Formula	Space group	Theory	Remark	ω_max(Γ) [cm⁻¹]
HfNbInC	P3̄m1	GGA-PBEsol	without LO-TO splitting	632
CaNiCoC₂	I4̄m2	GGA-PBEsol	without LO-TO splitting	587